Simulation summary

When an In atom (bonded to 6 O; 3.28 Å from the defect) at interstitial H (charge -1; as H on metal; nearest metals In at 1.9 Å, Zn at 1.9 Å, Zn at 2.5 Å, In at 3.2 Å and In at 3.3 Å) in InGaZnO$_{4}$ (amorphous, quench rate = 3 K/ps) is calculated with r2SCAN meta-GGA (remark: not checked against measurements; a learned potential made the glass; usually not the lowest form at this charge; includes a lasting rearrangement of the glass; without the cell's charged background, about 0.2 eV higher per unit of positive charge; with the core hole its sign may differ), the In 1s binding energy shift in the initial-state approximation, relative to the In mean in the pristine film is 0.09 eV and the In 1s binding energy shift in the initial-state approximation, relative to the same atom without the defect is -0.05 eV.
When an In atom (bonded to 5 O; to 6 O without the defect; 3.69 Å from the defect) at interstitial H (charge -1; as a hydroxyl; nearest metals Zn at 2.3 Å, In at 2.4 Å, In at 2.7 Å, In at 2.8 Å and In at 3.0 Å) in amorphous indium gallium zinc oxide with an atomic ratio of In:Ga:Zn = 3:1:2 is calculated with r2SCAN meta-GGA (remark: not checked against measurements; a learned potential made the glass; metals trap two of the electrons, and in HSE06 such forms are almost never as stable as charge +1; includes a lasting rearrangement of the glass; without the cell's charged background, about 0.2 eV higher per unit of positive charge; with the core hole its sign may differ), the In 1s binding energy shift in the initial-state approximation, relative to the In mean in the pristine film is 0.52 eV and the In 1s binding energy shift in the initial-state approximation, relative to the same atom without the defect is 0.35 eV.
We ran r2SCAN meta-GGA on an In atom (bonded to 6 O; to 5 O without the defect; 3.83 Å from the defect) at an O vacancy holding one H (charge -1; as H on metal; the missing O was bonded to 2 In and 1 Ga; nearest metals In at 1.8 Å, In at 2.1 Å, Ga at 2.1 Å, In at 3.7 Å and Ga at 3.7 Å) in a-InGaO (In:Ga = 1:1) (remark: not checked against measurements; a learned potential made the glass; metals trap two of the electrons, and in HSE06 such forms are almost never as stable as charge +1; without the cell's charged background, about 0.2 eV higher per unit of positive charge; with the core hole its sign may differ) and found that its In 1s binding energy shift in the initial-state approximation, relative to the In mean in the pristine film is -0.74 eV and its In 1s binding energy shift in the initial-state approximation, relative to the same atom without the defect is -0.26 eV.
We ran r2SCAN meta-GGA on an In atom (bonded to 5 O and 1 H; to 5 O without the defect; 2.12 Å from the defect) at interstitial H (charge -1; as H on metal; nearest metals In at 1.9 Å, In at 2.1 Å, In at 2.9 Å, In at 3.2 Å and In at 3.7 Å) in amorphous indium gallium zinc oxide with an atomic ratio of In:Ga:Zn = 3:1:1 (remark: not checked against measurements; a learned potential made the glass; usually not the lowest form at this charge; includes a lasting rearrangement of the glass; without the cell's charged background, about 0.2 eV higher per unit of positive charge; with the core hole its sign may differ) and found that its In 1s binding energy shift in the initial-state approximation, relative to the In mean in the pristine film is 0.30 eV and its In 1s binding energy shift in the initial-state approximation, relative to the same atom without the defect is 0.19 eV.
We ran r2SCAN meta-GGA on an In atom (with a share of the trapped electrons; neighbours O at 2.10, 2.11, 2.13 and 2.54 Å; nearest metal In at 2.98 Å; 1.7 Å from the defect) at an O vacancy (charge 0; the missing O was bonded to 4 In; nearest metals In at 1.7 Å, In at 1.9 Å, In at 2.4 Å, In at 2.7 Å and In at 3.6 Å) in amorphous In-Ga-Zn oxide (In:Ga:Zn = 2:1:1) (remark: not checked against measurements; a learned potential made the glass; with the core hole its sign may differ) and found that its In 1s binding energy shift in the initial-state approximation, relative to the In mean in the pristine film is 0.22 eV and its In 1s binding energy shift in the initial-state approximation, relative to the same atom without the defect is 0.36 eV.
We ran r2SCAN meta-GGA on an In atom (bonded to 5 O; to 6 O without the defect; 2.42 Å from the defect) at an O vacancy (charge 0; the missing O was bonded to 1 In, 1 Ga and 1 Zn; nearest metals Ga at 1.4 Å, Zn at 1.6 Å, In at 2.4 Å, Ga at 3.1 Å and In at 3.4 Å) in amorphous indium gallium zinc oxide with an atomic ratio of In:Ga:Zn = 1:3:2 (remark: not checked against measurements; a learned potential made the glass; with the core hole its sign may differ) and found that its In 1s binding energy shift in the initial-state approximation, relative to the In mean in the pristine film is 0.24 eV and its In 1s binding energy shift in the initial-state approximation, relative to the same atom without the defect is 0.40 eV.
We ran r2SCAN meta-GGA on an In atom (bonded to 5 O; 3.45 Å from the defect) at an O vacancy holding one H (charge -1; as H on metal; the missing O was bonded to 2 In and 2 Ga; nearest metals Ga at 2.0 Å, In at 2.1 Å, In at 2.2 Å, Ga at 2.2 Å and In at 3.5 Å) in amorphous indium gallium zinc oxide with an atomic ratio of In:Ga:Zn = 3:2:1 (remark: not checked against measurements; a learned potential made the glass; metals trap two of the electrons, and in HSE06 such forms are almost never as stable as charge +1; without the cell's charged background, about 0.2 eV higher per unit of positive charge; with the core hole its sign may differ) and found that its In 1s binding energy shift in the initial-state approximation, relative to the In mean in the pristine film is -0.53 eV and its In 1s binding energy shift in the initial-state approximation, relative to the same atom without the defect is -0.29 eV.
We ran r2SCAN meta-GGA on an In atom (bonded to 6 O; 2.64 Å from the defect) at interstitial H (charge -1; as a hydroxyl; nearest metals In at 2.6 Å, In at 2.6 Å, In at 3.2 Å, Ga at 3.2 Å and In at 3.3 Å) in a-InGaO (In:Ga = 3:1) (remark: not checked against measurements; a learned potential made the glass; it may ionize in a larger cell; metals trap two of the electrons, and in HSE06 such forms are almost never as stable as charge +1; without the cell's charged background, about 0.2 eV higher per unit of positive charge; with the core hole its sign may differ) and found that its In 1s binding energy shift in the initial-state approximation, relative to the In mean in the pristine film is -0.53 eV and its In 1s binding energy shift in the initial-state approximation, relative to the same atom without the defect is -0.32 eV.
When an In atom (bonded to 5 O and 1 H; to 6 O without the defect; 2.28 Å from the defect) at an O vacancy holding one H (charge +1; as H on metal; the missing O was bonded to 1 In, 1 Ga and 2 Zn; nearest metals Zn at 1.9 Å, Zn at 1.9 Å, In at 2.3 Å, Ga at 2.9 Å and Ga at 3.6 Å) in amorphous indium gallium zinc oxide with an atomic ratio of In:Ga:Zn = 1:1:2 is calculated with r2SCAN meta-GGA (remark: not checked against measurements; a learned potential made the glass; without the cell's charged background, about 0.2 eV higher per unit of positive charge; with the core hole its sign may differ), the In 1s binding energy shift in the initial-state approximation, relative to the In mean in the pristine film is 0.22 eV and the In 1s binding energy shift in the initial-state approximation, relative to the same atom without the defect is 0.45 eV.
When an In atom (neighbours O at 2.01, 2.07, 2.08 and 2.58 Å; H at 1.89 Å; nearest metal Ga at 3.07 Å; 1.89 Å from the defect) at an O vacancy holding one H (charge +1; as H on metal; the missing O was bonded to 2 In and 2 Zn; nearest metals In at 2.0 Å, Zn at 2.2 Å, In at 2.3 Å, Zn at 2.6 Å and In at 3.4 Å) in amorphous In-Ga-Zn oxide (In:Ga:Zn = 4:2:3) is calculated with r2SCAN meta-GGA (remark: not checked against measurements; a learned potential made the glass; without the cell's charged background, about 0.2 eV higher per unit of positive charge; with the core hole its sign may differ), the In 1s binding energy shift in the initial-state approximation, relative to the In mean in the pristine film is 0.59 eV and the In 1s binding energy shift in the initial-state approximation, relative to the same atom without the defect is 0.28 eV.
When an In atom (bonded to 5 O; to 6 O without the defect; 2.30 Å from the defect) at an O vacancy (charge 0; the missing O was bonded to 1 In and 2 Ga; nearest metals Ga at 1.4 Å, Ga at 1.7 Å, In at 2.3 Å, Ga at 3.5 Å and Zn at 3.6 Å) in amorphous indium gallium zinc oxide with an atomic ratio of In:Ga:Zn = 2:3:1 is calculated with r2SCAN meta-GGA (remark: not checked against measurements; a learned potential made the glass; with the core hole its sign may differ), the In 1s binding energy shift in the initial-state approximation, relative to the In mean in the pristine film is 0.19 eV and the In 1s binding energy shift in the initial-state approximation, relative to the same atom without the defect is 0.43 eV.
We ran r2SCAN meta-GGA on an In atom (bonded to 5 O; 3.26 Å from the defect) at interstitial H (charge -1; as H on metal; nearest metals Zn at 1.7 Å, Zn at 1.7 Å, Zn at 2.5 Å, Zn at 2.7 Å and Zn at 2.8 Å) in a-InZnO (In:Zn = 1:3) (remark: not checked against measurements; a learned potential made the glass; usually not the lowest form at this charge; without the cell's charged background, about 0.2 eV higher per unit of positive charge; with the core hole its sign may differ) and found that its In 1s binding energy shift in the initial-state approximation, relative to the In mean in the pristine film is 0.08 eV and its In 1s binding energy shift in the initial-state approximation, relative to the same atom without the defect is -0.02 eV.
We ran r2SCAN meta-GGA on an In atom (bonded to 6 O; 3.68 Å from the defect) at an O vacancy (charge +2; the missing O was bonded to 3 In; nearest metals In at 2.2 Å, In at 2.4 Å, In at 2.6 Å, In at 3.2 Å and Zn at 3.3 Å) in amorphous In-Zn oxide (In:Zn = 2:1) (remark: not checked against measurements; a learned potential made the glass; without the cell's charged background, about 0.2 eV higher per unit of positive charge; with the core hole its sign may differ) and found that its In 1s binding energy shift in the initial-state approximation, relative to the In mean in the pristine film is -0.28 eV and its In 1s binding energy shift in the initial-state approximation, relative to the same atom without the defect is 0.12 eV.
When an In atom (bonded to 5 O; to 6 O without the defect; 2.45 Å from the defect) at an O vacancy (charge +2; the missing O was bonded to 2 In and 2 Ga; nearest metals Ga at 2.2 Å, In at 2.3 Å, In at 2.5 Å, Ga at 2.8 Å and Zn at 3.3 Å) in amorphous indium gallium zinc oxide with an atomic ratio of In:Ga:Zn = 4:1:1 is calculated with r2SCAN meta-GGA (remark: not checked against measurements; a learned potential made the glass; includes a lasting rearrangement of the glass; without the cell's charged background, about 0.2 eV higher per unit of positive charge; with the core hole its sign may differ), the In 1s binding energy shift in the initial-state approximation, relative to the In mean in the pristine film is 0.72 eV and the In 1s binding energy shift in the initial-state approximation, relative to the same atom without the defect is 0.42 eV.
We ran r2SCAN meta-GGA on an In atom (bonded to 4 O; to 5 O without the defect; 2.36 Å from the defect) at an O vacancy holding one H (charge +1; as H on metal; the missing O was bonded to 4 In; nearest metals In at 2.2 Å, In at 2.2 Å, In at 2.4 Å, In at 2.6 Å and In at 3.6 Å) in amorphous In$_{2}$O$_{3}$ (remark: not checked against measurements; a learned potential made the glass; includes a lasting rearrangement of the glass; without the cell's charged background, about 0.2 eV higher per unit of positive charge; with the core hole its sign may differ) and found that its In 1s binding energy shift in the initial-state approximation, relative to the In mean in the pristine film is 0.17 eV and its In 1s binding energy shift in the initial-state approximation, relative to the same atom without the defect is 0.38 eV.
We ran r2SCAN meta-GGA on an In atom (bonded to 5 O; 3.83 Å from the defect) at interstitial H (charge +1; as a hydroxyl; nearest metals In at 2.5 Å, In at 2.7 Å, In at 2.8 Å, Zn at 2.8 Å and In at 2.9 Å) in amorphous indium gallium zinc oxide with an atomic ratio of In:Ga:Zn = 2:1:2 (remark: not checked against measurements; a learned potential made the glass; includes a lasting rearrangement of the glass; without the cell's charged background, about 0.2 eV higher per unit of positive charge; with the core hole its sign may differ) and found that its In 1s binding energy shift in the initial-state approximation, relative to the In mean in the pristine film is -0.22 eV and its In 1s binding energy shift in the initial-state approximation, relative to the same atom without the defect is 0.04 eV.
We ran r2SCAN meta-GGA on an In atom (bonded to 5 O; to 6 O without the defect; 2.19 Å from the defect) at an O vacancy (charge +2; the missing O was bonded to 2 In and 1 Zn; nearest metals Zn at 2.1 Å, In at 2.2 Å, In at 2.3 Å, In at 3.3 Å and Zn at 3.5 Å) in amorphous indium gallium zinc oxide with an atomic ratio of In:Ga:Zn = 2:1:3 (remark: not checked against measurements; a learned potential made the glass; without the cell's charged background, about 0.2 eV higher per unit of positive charge; with the core hole its sign may differ) and found that its In 1s binding energy shift in the initial-state approximation, relative to the In mean in the pristine film is 0.67 eV and its In 1s binding energy shift in the initial-state approximation, relative to the same atom without the defect is 0.81 eV.
When an In atom (bonded to 5 O and 1 H; to 6 O without the defect; 2.17 Å from the defect) at an O vacancy holding two H (charge 0; as two H on metals; the missing O was bonded to 2 In and 2 Zn; nearest metals Zn at 1.9 Å, In at 2.1 Å, In at 2.2 Å, Zn at 3.0 Å and Zn at 3.3 Å) in amorphous In-Zn oxide (In:Zn = 1:2) is calculated with r2SCAN meta-GGA (remark: not checked against measurements; a learned potential made the glass; with the core hole its sign may differ), the In 1s binding energy shift in the initial-state approximation, relative to the In mean in the pristine film is 0.35 eV and the In 1s binding energy shift in the initial-state approximation, relative to the same atom without the defect is 0.48 eV.
We ran r2SCAN meta-GGA on an In atom (bonded to 5 O; 3.56 Å from the defect) at an O vacancy holding two H (charge 0; as two H on metals; the missing O was bonded to 4 Ga; nearest metals Ga at 1.6 Å, Ga at 2.1 Å, Ga at 2.3 Å, Ga at 2.3 Å and Ga at 3.2 Å) in a-InGaO (In:Ga = 1:2) (remark: not checked against measurements; a learned potential made the glass; with the core hole its sign may differ) and found that its In 1s binding energy shift in the initial-state approximation, relative to the In mean in the pristine film is -0.10 eV and its In 1s binding energy shift in the initial-state approximation, relative to the same atom without the defect is -0.06 eV.
We ran r2SCAN meta-GGA on an In atom (with a share of the trapped electrons; neighbours O at 2.17, 2.18, 2.24, 2.34 and 2.48 Å; nearest metal In at 2.77 Å; 2.74 Å from the defect) at interstitial H (charge -1; as a hydroxyl; nearest metals Ga at 2.4 Å, Ga at 2.7 Å, In at 2.7 Å, Ga at 2.9 Å and Ga at 3.6 Å) in amorphous In-Ga oxide (In:Ga = 1:5) (remark: not checked against measurements; a learned potential made the glass; metals trap two of the electrons, and in HSE06 such forms are almost never as stable as charge +1; includes a lasting rearrangement of the glass; without the cell's charged background, about 0.2 eV higher per unit of positive charge; with the core hole its sign may differ) and found that its In 1s binding energy shift in the initial-state approximation, relative to the In mean in the pristine film is 0.37 eV and its In 1s binding energy shift in the initial-state approximation, relative to the same atom without the defect is 0.50 eV.
We ran r2SCAN meta-GGA on an In atom (bonded to 5 O; 3.06 Å from the defect) at an O vacancy (charge 0; the missing O was bonded to 1 In and 2 Ga; nearest metals In at 1.6 Å, Ga at 1.7 Å, Ga at 2.9 Å, In at 3.1 Å and Zn at 3.4 Å) in amorphous indium gallium zinc oxide with an atomic ratio of In:Ga:Zn = 1:2:1 (remark: not checked against measurements; a learned potential made the glass; includes a lasting rearrangement of the glass; with the core hole its sign may differ) and found that its In 1s binding energy shift in the initial-state approximation, relative to the In mean in the pristine film is 0.47 eV and its In 1s binding energy shift in the initial-state approximation, relative to the same atom without the defect is -0.05 eV.
When an In atom (neighbours O at 2.04, 2.11, 2.18 and 2.28 Å; H at 1.84 Å; nearest metal Zn at 3.28 Å; 1.84 Å from the defect) at an O vacancy holding one H (charge +1; as H on metal; the missing O was bonded to 2 In, 1 Ga and 1 Zn; nearest metals In at 2.0 Å, In at 2.2 Å, Zn at 2.5 Å, Ga at 2.8 Å and Zn at 3.6 Å) in amorphous indium gallium zinc oxide with an atomic ratio of In:Ga:Zn = 5:1:3 is calculated with r2SCAN meta-GGA (remark: not checked against measurements; a learned potential made the glass; the structure isn't a minimum in HSE06; without the cell's charged background, about 0.2 eV higher per unit of positive charge; with the core hole its sign may differ), the In 1s binding energy shift in the initial-state approximation, relative to the In mean in the pristine film is 0.25 eV and the In 1s binding energy shift in the initial-state approximation, relative to the same atom without the defect is 0.38 eV.
We ran r2SCAN meta-GGA on an In atom (bonded to 6 O; to 5 O without the defect; 2.95 Å from the defect) at interstitial H (charge -1; as a hydroxyl; nearest metals Zn at 2.3 Å, In at 2.6 Å, In at 2.8 Å, Zn at 2.9 Å and In at 2.9 Å) in amorphous indium gallium zinc oxide with an atomic ratio of In:Ga:Zn = 5:1:6 (remark: not checked against measurements; a learned potential made the glass; it may ionize in a larger cell; metals trap two of the electrons, and in HSE06 such forms are almost never as stable as charge +1; without the cell's charged background, about 0.2 eV higher per unit of positive charge; with the core hole its sign may differ) and found that its In 1s binding energy shift in the initial-state approximation, relative to the In mean in the pristine film is -0.10 eV and its In 1s binding energy shift in the initial-state approximation, relative to the same atom without the defect is -0.07 eV.